First-principles data

At the PBEsol level, alpha-SnS in Pnma (-0.8% biaxial strain in the (001) plane) (remark: doubtful: it relaxed to a cell whose proportions differ from the given one's by over 8%) shows a mean electron mass of 0.16 electron masses. Experiment gives unstrained SnS (Pnma) an electron mass of 0.45 m_e (density-of-states, approximate).
According to rVV10, C<sub>6</sub>H<sub>10</sub>S<sub>2</sub> in P2<sub>1</sub>/c (+1.5% (001) biaxial strain, out-of-plane dimension fixed) (remark: doubtful) has a mean electron mass of 0.85 electron masses.
According to r2SCAN, Pb<sub>3</sub>MgS<sub>4</sub> in P4/mmm has a mean electron mass of 0.17 electron masses.
According to mBJ, CuAl3As2S2 in P-4m2 (remark: doubtful) has a mean electron mass of 0.37 electron masses.
At the PBEsol level, Ba<sub>4</sub>AgGaO<sub>6</sub> in Cmcm (P = 20 GPa) shows a mean electron mass of 0.62 electron masses.
According to r2SCAN, K<sub>2</sub>Zr<sub>2</sub>O<sub>5</sub> in C2/m has a mean electron mass of 0.54 electron masses.
According to LDA, SnH3BrClF in Pnma (remark: doubtful) has a mean electron mass of 2.10 electron masses.
At the HSE06 level, hexagonal La2O3 in P-3m1 (+1.5% shear strain between [1-100] and [0001]) shows a mean electron mass of 1.01 electron masses.